Simulation summary

[DFT (r2SCAN)] Hf5ON4 (No. 87): density = 13.78 g/cm³, energy above competing phases = 161 meV/atom, cohesive energy = 7.34 eV/atom, states at Fermi level = 0.28 per eV per atom
[r2SCAN+rVV10] KNbS2 (P63/mmc): density = 4.09 g/cm³, energy above competing phases = 5 meV/atom, cohesive energy = 4.88 eV/atom
[DFT (PBEsol)] K2LiAsO4 (No. 19): density = 2.93 g/cm³
[DFT (r2SCAN)] BaMg2Si2O7 (No. 62): density = 3.68 g/cm³, energy above competing phases = 32 meV/atom, cohesive energy = 6.01 eV/atom
[DFT (r2SCAN)] MgS (No. 186): density = 2.06 g/cm³, energy above competing phases = 27 meV/atom, cohesive energy = 3.98 eV/atom [experimental value: MgS (Fm-3m): cohesive energy 185 kcal/mol, or 4.01 eV per atom (six-coordinate structure); MgS (cubic, Fm-3m): density 2.68 g/cm³ (298 K)]
[DFT (r2SCAN)] Cu2Al4Bi (No. 139): density = 5.63 g/cm³, cohesive energy = 3.62 eV/atom, states at Fermi level = 0.25 per eV per atom
[DFT (r2SCAN)] Fe3Co2 (No. 139): density = 8.24 g/cm³, energy above competing phases = 3 meV/atom, cohesive energy = 4.88 eV/atom, states at Fermi level = 0.34 per eV per atom
[r2SCAN+rVV10] In11HfSn4O24 (No. 5): density = 7.16 g/cm³, energy above competing phases = 109 meV/atom, cohesive energy = 4.85 eV/atom, states at Fermi level = 0.10 per eV per atom
[DFT (r2SCAN)] Li2NiGeO4 (No. 13): density = 5.01 g/cm³, energy above competing phases = 6 meV/atom, cohesive energy = 4.77 eV/atom
[DFT (r2SCAN)] AgGaAl (No. 216): density = 6.09 g/cm³, energy above competing phases = 77 meV/atom, cohesive energy = 3.05 eV/atom, states at Fermi level = 0.30 per eV per atom
[DFT (r2SCAN)] MgGe2O5 (Pnma): density = 4.36 g/cm³, energy above competing phases = 71 meV/atom, cohesive energy = 5.04 eV/atom
[DFT (r2SCAN)] spinel MgRh2O4 (No. 227): density = 6.26 g/cm³, energy above competing phases = -8 meV/atom, cohesive energy = 4.92 eV/atom
[DFT (r2SCAN)] SrIrO3 (No. 63): density = 8.86 g/cm³, energy above competing phases = -13 meV/atom, cohesive energy = 5.33 eV/atom
[DFT (r2SCAN)] ZnGa2SnN4 (No. 121): density = 6.37 g/cm³, energy above competing phases = 23 meV/atom, cohesive energy = 4.04 eV/atom
[DFT (r2SCAN)] NdZn3Sn (No. 107): density = 7.44 g/cm³, states at Fermi level = 0.227 per eV per atom
[r2SCAN+U+rVV10] HfV2O7 (No. 148): density = 3.95 g/cm³, energy above competing phases = 0 meV/atom
[r2SCAN+U] TiTaO4 (No. 109): density = 7.09 g/cm³, energy above competing phases = -46 meV/atom
[r2SCAN+rVV10] Ge5P12Se5 (No. 6): density = 3.86 g/cm³, cohesive energy = 3.55 eV/atom
[DFT (r2SCAN)] SrHgO2 (No. 166): density = 6.58 g/cm³, energy above competing phases = -162 meV/atom, cohesive energy = 3.82 eV/atom
[DFT (r2SCAN)] Mn2Ru(CN)6 (No. 162): density = 2.88 g/cm³, energy above competing phases = 149 meV/atom, cohesive energy = 5.83 eV/atom
[DFT (r2SCAN)] YHF2 (No. 62): density = 4.48 g/cm³, cohesive energy = 5.20 eV/atom
[r2SCAN+U] Sr2CoSbO6 (No. 2): density = 6.06 g/cm³, energy above competing phases = 5 meV/atom
[DFT (r2SCAN)] CaWN2 (No. 122): density = 7.51 g/cm³, energy above competing phases = 453 meV/atom, cohesive energy = 5.55 eV/atom, states at Fermi level = 0.25 per eV per atom
[DFT (r2SCAN)] RbHgAuSnTe4 (No. 5): density = 6.01 g/cm³, cohesive energy = 2.56 eV/atom